Calculated properties

With r²SCAN with hybrid band edges, we obtain for a GaN channel with an amorphous Ta0.7Sc0.3O2.2 dielectric (remark: a learned potential made the glass) a hole barrier height of 1.11 eV.
With r²SCAN with hybrid band edges, we obtain for a GaN channel with an amorphous Ti0.7Ba0.3O1.46N0.16 dielectric (remark: a learned potential made the glass) a hole barrier height of 0.322 eV.